Calculated properties

In3GaTe4 in R3m was studied in DFT (LDA) (remark: doubtful: it includes the strain energy of another functional's geometry), where its enthalpy of formation equals -0.3 eV/atom.
Within AM05, ordered Sc0.5In0.25Al0.25N in R3m (biaxial ε∥ = +1.5%, (0001) plane) is found to have a calculated lowest direct band-gap energy E_dir of 1.618 eV.
Within MS2, Rb2CuAuC4 in Pmmm is found to have an average volume per atom of 26 Å^3/atom.
γ′-Co4N was studied in RPA@PBEsol (remark: doubtful: it includes the strain energy of another functional's geometry), where its enthalpy of formation equals 0.1 eV/atom.
Cu5Sn in P2/m was studied in hybrid DFT (HSE06), where its average volume per atom equals 14 Å^3/atom.
Within DFT (PBEsol), LaAuInGa2 in Imm2 is found to have an average volume per atom of 22 Å^3/atom.
Cs2GeClBr5 in I4mm was studied in DD-r2SCANH, where its calculated energy gap equals 3.7 eV.
Pb in Fm-3m was studied in DFT (LDA), where its B0 equals 52 GPa. When it is measured, the bulk modulus is 46 GPa (fcc).
Within SevenNet-l3i5 (machine-learned potential), WTiSi3C5 in P3m1 (remark: without LO-TO splitting) is found to have a highest-frequency Γ mode without LO–TO splitting of 816 cm-1.
BaScAgS2Se in Cmcm was studied in DFT (PBEsol), where its average volume per atom equals 23 Å^3/atom.
TiAl3Co4 in Im-3m was studied in DFT (PBEsol), where its near-Fermi-level density of states (DOS, window half-width ≈ 0.4 eV) equals 0.613 states/eV per atom, its modulus of rigidity (Hill average) equals 97.13 GPa, its modulus of elasticity (Hill average) equals 250.3 GPa, its ω_max(Γ) of the simulation cell equals 382.5 cm-1, its ν (Hill average) equals 0.288 and its polycrystalline longitudinal elastic wave velocity vl equals 7.068 km s⁻¹.
Within HSE06+D3(BJ), ordered W0.5Mo0.5S2 in Amm2 is found to have an enthalpy of formation of -1.0 eV/atom.